| compound | space group | case | functional | remark | result |
|---|---|---|---|---|---|
| GeCSi₆ | P4̄2m | - | DFT (PBEsol) | - | cell volume per atom 17.5 Å³ per atom |
| Bi₂Cl₅F | I4/mmm | - | DFT (PBEsol) | - | hole conductivity effective mass (directional harmonic mean) 0.110 m_0; G_VRH 15.78 GPa; Young's modulus (Voigt–Reuss–Hill average) 41.82 GPa; Γ-point frequency of the computational cell's topmost phonon branch 361.0 1/cm; ν (Hill average) 0.325 |
| NbNiAl₂ | I4̄m2 | Ga(Al) (site 2 of 2), sublattice concentration 1/18 | DFT (r2SCAN) | - | electronic density of states near the Fermi level (within about 0.4 eV) 0.771 states/eV per atom |
| TiNb₂MoSi₈ | C222 | V(Nb)⁰, vs. pure elements, 24 atoms/cell | PET-OMAD-S (machine-learned potential) | - | E_form 3.43 eV |
| InGaSb₂ (112̄0) surface | P3m1 | 6.7 Å slab | DFT (PBEsol) | - | valence band maximum below the vacuum level 4.92 eV |
| Sn₅Ge₁₁ | Pmm2 | - | DFT (PBE) | - | electronic density of states near the Fermi level (within about 0.4 eV) 0.054 states/eV per atom |
| Na2Se | I4/mmm | - | SevenNet-l3i5+D3(BJ) (machine-learned potential) | - | compression modulus 29 GPa |
| schafarzikite-type NiSb₂O₄ | - | - | DFT (PBE) | not the ground state | highest spin moment of any atom 1.567 Bohr magnetons |
| Ba₂ZrTiO₆ | P4/mmm | - | DFT (PBEsol) | - | lattice parameter along the a axis 5.764 Å; c 4.112 Å; D_calc 6.196 g/cm^3; mean nearest-neighbour distance 2.180 Å; average distance from Ba to its 12 nearest neighbors 2.891 Å |
| MgCo2 | P63/mmc | Ni substituting for Co (site 2 of 2), 1 in 24 | MACE-MPA-0 (machine-learned potential) | - | ΔE_sub -0.23 eV |
| GaScN2 | R3m | (11-20) surface, 6.6 Å film | DFT (PBEsol) | - | E_vac − E_CBM 2.62 eV |
| GeSiO₄ | Cmmm | - | B3LYP | - | calculated width of the largest electronic gap close to EF 4.875 eV; calculated energy gap between occupied and unoccupied states 4.875 eV |